Crystal; System; Method; Remark; ¹¹⁵In quadrupolar coupling constant C_Q [MHz]; EFG asymmetry parameter η
InGaZnO4 (amorphous, low density, 5.24 g/cm³); "In atom (bonded to 6 O; 3.58 Å from the defect) at an O vacancy holding one H (charge -1; as H on metal; the missing O was bonded to 1 In, 1 Ga and 1 Zn; nearest metals Ga at 1.7 Å, Zn at 1.9 Å, Zn at 2.9 Å, In at 3.2 Å and In at 3.6 Å)"; r2SCAN meta-GGA; "such values missed their lab check, which had only other elements; a learned potential made the glass; it may ionize in a larger cell; metals trap two of the electrons, and in HSE06 such forms are almost never as stable as charge +1; the sign means little, as η is near 1"; -182; 0.92